Simulation summary

When the initial uptake of tricarbonyl(trimethylenemethane)ruthenium after the inhibitor (dimethylamino)trimethylsilane (100 Pa; a full layer wherever it stays) on bare Ru(0001) surface versus a methylated amorphous SiO2 surface used to model SiOCH, with 2.8 Si-CH3 and 1.4 OH per nm² (precursor at 10 Pa) is calculated with transition-state theory on r2SCAN+rVV10 (no better than guessing on published processes) (remark: this method missed its lab check on sticking probabilities; first steps on ideal surfaces, not a film's selectivity; one patch of a glass that a learned potential made; the slab may have a lower form; this approach missed its lab check on selectivity; uptake on Ru(0001) is rough; uptake on SiOCH may be too low), the log10[uptake rate on Ru(0001) / uptake rate on SiOCH] at 150 °C is 6.8, the log10[uptake rate on Ru(0001) / uptake rate on SiOCH] at 250 °C is 5.3 and the log10[uptake rate on Ru(0001) / uptake rate on SiOCH] at 350 °C is 4.3.